amorphous phase of In-Ga-Zn-O with 2:1:3 cation stoichiometry, H atom (of a hydroxyl; nearest O at 1.006 and 1.62 Å; its O has Zn at 2.12 Å (which has 4 O), In at 2.24 Å (6 O), In at 2.26 Å (5 O)) at interstitial H (charge -1; as a hydroxyl; nearest metals Zn at 2.6 Å, Zn at 2.6 Å, In at 2.6 Å, In at 2.8 Å and In at 2.8 Å) by LAK on r2SCAN geometries (remark: such values missed their lab check, which had only other elements; a learned potential made the glass; it may ionize in a larger cell; metals trap two of the electrons, and in HSE06 such forms are almost never as stable as charge +1; includes a lasting rearrangement of the glass) => ²H QCC (C_Q) 0.176 MHz, quadrupolar asymmetry parameter ηQ 0.06
amorphous gallium-zinc oxide (1:2 Ga:Zn), H atom (neighbours Zn at 1.66 Å (which has 3 O), Zn at 1.71 Å (3 O); nearest O at 2.68 and 2.96 Å) at an O vacancy holding one H (charge +1; as H on metal; the missing O was bonded to 4 Zn; nearest metals Zn at 1.7 Å, Zn at 1.9 Å, Zn at 2.1 Å, Zn at 2.4 Å and Zn at 3.4 Å) by r²SCAN (remark: such values missed their lab check, which had only other elements; a learned potential made the glass) => ²H QCC (C_Q) 0.051 MHz, quadrupolar asymmetry parameter ηQ 0.71